{"formula": "cleavage of the Si–N bond of the silicon nitride cluster model SiF3-N(SiH3)2 by H2SO4 in aqueous solution", "case": "extra explicit H2O: 3, etchant: 1 mol/L, preassociated, mechanism: associative", "xc": "ωB97M-V/C-PCM//B3LYP-D4", "remark": "this method missed its lab check", "Gibbs energy of the fourth intermediate relative to the separated reactants (adduct, 25 °C) [kJ/mol]": 18.3, "Gibbs energy of the fifth transition state relative to the separated reactants (Si-N breaks, 25 °C) [kJ/mol]": 28.9, "Gibbs energy of the product complex relative to the separated reactants (25 °C) [kJ/mol]": -8.3}
{"formula": "hydrolytic Si–N scission mediated by aqueous HF in a SiF3-N(SiH3)2 cluster representing silicon nitride", "case": "associative attack at 1 molar etchant, with 3 more water molecules included explicitly", "xc": "PBE0-D3(BJ)/SMD//B3LYP-D4", "remark": "this method missed its lab check", "Gibbs energy of the fourth intermediate relative to the separated reactants (adduct, 25 °C) [kJ/mol]": -7.2, "Gibbs energy of the fifth transition state relative to the separated reactants (Si-F breaks and 2 H transfers, 25 °C) [kJ/mol]": 49.6, "Gibbs energy of the fifth intermediate relative to the separated reactants (adduct, 25 °C) [kJ/mol]": 21.4, "Gibbs energy of the sixth transition state relative to the separated reactants (Si-N breaks, 25 °C) [kJ/mol]": 23.3, "Gibbs energy of the product complex relative to the separated reactants (25 °C) [kJ/mol]": -10.2}
{"formula": "acid-assisted (H3O⁺) Si–N bond breaking by H2O at SiF2-NH in the Si3N4 model ring SiF2NH(SiH2NH)2 in aqueous medium", "case": "associative attack at 1 molar etchant, with 3 more water molecules included explicitly", "xc": "ωB97M-V/SMD//B3LYP-D4", "remark": "this method missed its lab check", "Gibbs energy of the fourth intermediate relative to the separated reactants (adduct, 25 °C) [kJ/mol]": 32.0, "Gibbs energy of the fifth intermediate relative to the separated reactants (adduct, 25 °C) [kJ/mol]": 16.2, "Gibbs energy of the fifth transition state relative to the separated reactants (Si-O forms, 25 °C) [kJ/mol]": 27.2, "Gibbs energy of the sixth intermediate relative to the separated reactants (adduct, 25 °C) [kJ/mol]": -27.8, "Gibbs energy of the seventh intermediate relative to the separated reactants (adduct, 25 °C) [kJ/mol]": 3.6, "Gibbs energy of the seventh transition state relative to the separated reactants (Si-N breaks, 25 °C) [kJ/mol]": 21.4}
{"formula": "aqueous cleavage of the Si-N bond of Si(NH2)3-NH2 (a cluster model of silicon nitride) by water (helped by acetic acid)", "case": "associative attack at 1 molar etchant, with 3 more water molecules included explicitly", "xc": "ωB97M-V/SMD//B3LYP-D4", "remark": "this method missed its lab check", "Gibbs energy of the fourth intermediate relative to the separated reactants (adduct, 25 °C) [kJ/mol]": -61.2, "Gibbs energy of the fifth intermediate relative to the separated reactants (adduct, 25 °C) [kJ/mol]": -63.7, "Gibbs energy of the fourth transition state relative to the separated reactants (Si-N breaks, 25 °C) [kJ/mol]": -26.4, "Gibbs energy of the product complex relative to the separated reactants (25 °C) [kJ/mol]": -101.5}
{"formula": "the aqueous cleavage of the Si-N bond of Si(NH2)3-NHSi(OH)3 (a cluster model of silicon nitride) by OH⁻", "case": "3 further explicit waters, etchant at 1 mol/L, associative path", "xc": "PBE0-D3(BJ)/SMD//B3LYP-D4", "remark": "this method missed its lab check", "Gibbs energy of the fourth intermediate relative to the separated reactants (adduct, 25 °C) [kJ/mol]": 2.7, "Gibbs energy of the fifth transition state relative to the separated reactants (Si-N breaks, 25 °C) [kJ/mol]": 10.5, "Gibbs energy of the product complex relative to the separated reactants (25 °C) [kJ/mol]": -55.3}